We ran SCAN on V$_{\mathrm{O}}^{×}$ (site 2 of 3) in RuIr$_{3}$O$_{8}$ (Cmmm, No. 65) (vs. pure elements, 24 atoms/cell) (remark: doubtful: it includes the strain energy of another functional's geometry) and found that its defect formation energy is 4.1 eV.
When V$_{\mathrm{Cu}}^{×}$ (site 1 of 6) in Cu$_{6}$SeS$_{5}$ (P3m1, No. 156) (vs. pure elements, 36 atoms/cell) is calculated with PET-MAD-S 1.6 (machine-learned potential), the defect formation energy is 1.0 eV.
When V$_{\mathrm{Mg}}^{×}$ in KMgBi (P4/nmm, No. 129) (vs. pure elements, 24 atoms/cell) is calculated with DFT (PBE) (remark: doubtful), the defect formation energy is 1.9 eV.
When V$_{\mathrm{O}}^{×}$ (site 2 of 6) in ordered Al$_{1.5}$Ga$_{0.5}$O$_{3}$ (Cm, No. 8) (vs. pure elements, 40 atoms/cell) is calculated with DFT (PBEsol) (remark: doubtful: it includes the strain energy of another functional's geometry), the defect formation energy is 6.3 eV.
We ran PET-OMAD-S (machine-learned potential) on a neutral Ga vacancy (next to 4 Sb) in Ga2AlAsSb2 (Imm2) (30-atom cell, from the pure elements) and found that its defect formation energy is 1.9 eV.
When a neutral Hf-on-Sr antisite in a sheet of SrHfSe6 (32-atom cell, from the pure elements) is calculated with DFT (PBE) (remark: doubtful), the defect formation energy is -0.5 eV.
When a neutral F interstitial in C (Fd-3m) (54-atom cell, from the pure elements) is calculated with r2SCAN meta-GGA, the defect formation energy is 12.8 eV.
We ran PET-OMat-S (machine-learned potential) on V$_{\mathrm{Mo}}^{×}$ in W$_{2}$MoSi$_{6}$ (C222, No. 21) (vs. pure elements, 36 atoms/cell) and found that its defect formation energy is 2.8 eV.
We ran DFT (PBEsol) on a neutral Sn vacancy (site 1 of 2) in SnC (P63mc) (32-atom cell, C-rich) (remark: doubtful) and found that its defect formation energy is 7.7 eV.
We ran PET-OMat-S (machine-learned potential) on Si$_{\mathrm{i}}^{×}$ in Zn$_{2}$SnSiO$_{6}$ (R3, No. 146) (vs. pure elements, 40 atoms/cell) and found that its defect formation energy is 3.3 eV.
When N$_{\mathrm{i}}^{×}$ in ordered In$_{0.5}$Ga$_{0.5}$N (Cm, No. 8) (vs. pure elements, 36 atoms/cell) is calculated with PBE+D3 (remark: doubtful: it includes the strain energy of another functional's geometry), the defect formation energy is 3.6 eV.
We ran DFT (PBEsol) on V$_{\mathrm{Mg}}^{×}$ (site 2 of 4) in Mg$_{4}$SnGeSi$_{2}$N$_{8}$ (P1, No. 1) (vs. pure elements, 32 atoms/cell) and found that its defect formation energy is 6.7 eV.
When neutral interstitial Se in Cd3SSeTe (No. 156) (supercell size: 24 atoms, reference: pure elements) is calculated with DFT (PBEsol), the defect formation energy is 1.4 eV.
We ran MACE-MPA-0+D3(BJ) (machine-learned potential) on V$_{\mathrm{S}}^{×}$ in 2H-WS$_{2}$ (biaxially strained by +2.4% in the (0001) plane, supercell of 24 atoms, tungsten-rich) and found that its defect formation energy is 2.2 eV.
When V$_{\mathrm{Al}}^{×}$ in TiNbRu$_{4}$Al$_{2}$ (R$\bar{3}$m, No. 166) (vs. pure elements, 32 atoms/cell) is calculated with r2SCAN meta-GGA, the defect formation energy is 5.5 eV.
We ran DFT (PBE) on Te$_{\mathrm{Se}}^{×}$ (next to 3 Cd and 1 Zn) in Cd$_{3}$ZnSe$_{2}$Te$_{2}$ (P3m1, No. 156) (vs. pure elements, 32 atoms/cell) and found that its defect formation energy is 0.5 eV.
We ran DFT (PBEsol) on Co$_{\mathrm{Ni}}^{×}$ (next to 4 Fe and 8 Ni) in FeCoNi$_{6}$ (P4/mmm, No. 123) (vs. pure elements, 32 atoms/cell) and found that its defect formation energy is 0.0 eV.
We ran DFT (PBE) on V$_{\mathrm{Al}}^{×}$ (site 2 of 2) in Ga$_{4}$Al$_{2}$N$_{5}$P (P3m1, No. 156) (vs. pure elements, 36 atoms/cell) and found that its defect formation energy is 6.4 eV.
When a neutral Ti vacancy (site 1 of 2) in BaSrTi2O6 (P4mm) (30-atom cell, from the pure elements) is calculated with PW91 (remark: doubtful: it includes the strain energy of another functional's geometry), the defect formation energy is 14.6 eV.
We ran DFT (PBEsol) on V$_{\mathrm{Cu}}^{×}$ in MgCuAl$_{2}$ (Cmcm, No. 63) (vs. pure elements, 32 atoms/cell) and found that its defect formation energy is 1.3 eV.
We ran PET-OMat-S (machine-learned potential) on V$_{\mathrm{Al}}^{×}$ in ordered Ga$_{0.2}$Al$_{0.8}$P (I$\bar{4}$, No. 82) (vs. pure elements, 30 atoms/cell) and found that its defect formation energy is 5.2 eV.
We ran LAK on V$_{\mathrm{O}}^{×}$ (site 1 of 2) in Na$_{5}$ReO$_{6}$ (C2/m, No. 12) (vs. pure elements, 36 atoms/cell) (remark: doubtful: it includes the strain energy of another functional's geometry) and found that its defect formation energy is 4.2 eV.
When a neutral P vacancy defect (site 2 of 3) in Li3AgBe4P4 (No. 107) (supercell size: 24 atoms, reference: pure elements) is calculated with MACE-MPA-0 (machine-learned potential), the defect formation energy is 2.6 eV.
We ran DFT-LDA on a neutral Bi-on-Pb antisite in PbBi2Te4 (R3m) (28-atom cell, from the pure elements) (remark: doubtful: it includes the strain energy of another functional's geometry) and found that its defect formation energy is 0.5 eV.
When a neutral Te vacancy (site 4 of 5) in Hg4ZnTe5 (Cm) (30-atom cell, from the pure elements) is calculated with DFT (PBEsol) (remark: doubtful), the defect formation energy is 1.9 eV.
We ran DFT (PBEsol) on V$_{\mathrm{N}}^{×}$ (next to 1 In, 3 Sc and 2 Y) in YSc$_{2}$In$_{2}$N$_{5}$ (Cm, No. 8) (vs. pure elements, 30 atoms/cell) and found that its defect formation energy is 3.3 eV.
When B$_{\mathrm{As}}^{×}$ in cubic BAs (supercell size: 54 atoms, chemical potential limit: B-rich) is calculated with PBE+D3 (remark: doubtful: it includes the strain energy of another functional's geometry), the defect formation energy is 2.2 eV.
We ran DFT (PBEsol) on Ge$_{\mathrm{Pd}}^{×}$ (site 5 of 5) in PtPd$_{5}$GeSi$_{2}$ (P1, No. 1) (vs. pure elements, 27 atoms/cell) and found that its defect formation energy is 1.9 eV.
When Ge$_{\mathrm{W}}^{×}$ in WGeSi (I4mm, No. 107) (vs. pure elements, 27 atoms/cell) is calculated with WC (remark: doubtful: it includes the strain energy of another functional's geometry), the defect formation energy is 4.0 eV.
When As$_{\mathrm{Se}}^{×}$ in Tl$_{3}$AsSe$_{3}$ (R3m, No. 160) (vs. pure elements, 28 atoms/cell) is calculated with DFT (PBE), the defect formation energy is 1.6 eV.
We ran PBE+D3(BJ) on As$_{\mathrm{Al}}^{×}$ in Ga$_{5}$AlAs$_{6}$ (R3, No. 146) (vs. pure elements, 48 atoms/cell) (remark: doubtful: it includes the strain energy of another functional's geometry) and found that its defect formation energy is 2.1 eV.
When Sb$_{\mathrm{i}}^{×}$ in InGa$_{2}$AsSb$_{2}$ (P3m1, No. 156) (vs. pure elements, 24 atoms/cell) is calculated with DFT (PBEsol) (remark: doubtful), the defect formation energy is 2.7 eV.